Formula	Space group	Method	Interband ε2 (3 eV)	Interband ε2 (5 eV)
RbHgSnTe3	Cmcm	r²SCAN+rVV10	10	6.6